Computed values

[SevenNet-0 (machine-learned potential)] Ce2S3O in Pn-3m: cell volume per atom = 21.2 Å³/atom
[vdW-DF2] Ti₃Ru₂Pt(110) surface in P4/mmm, 4.4 Å film: E_vac − EF = 4.54 eV
[r2SCAN+rVV10] boron nitride in P6̄m2, substitutional Au impurity at the B site (site 1 of 2), 12.5% Au (remark: doubtful): relative change in volume per atom = 8.647 %
[DFT (PBEsol)] Rb₂PdH₆ in Fm3̄m, neutral H self-interstitial, 36-atom cell: total spin moment per cell = 1 μ_B, max. atomic spin moment ms = 0.168 μ_B